DFT (r2SCAN) gives Au2 Rh1 Sc4 Zn1 (R-3m) a ⟨V_Bader⟩(Sc) of 11.1 Å³, a ⟨V_Bader⟩(Rh) of 26.1 Å³, a ⟨V_Bader⟩(Au) of 28.4 Å³ and a ⟨V_Bader⟩(Zn) of 20.8 Å³.
r2SCAN+U predicts that Li2 O3 U1 (Cmmm) has a ⟨V_Bader⟩(Li) of 3.4 Å³, a ⟨V_Bader⟩(U) of 17.6 Å³ and a ⟨V_Bader⟩(O) of 17.5 Å³.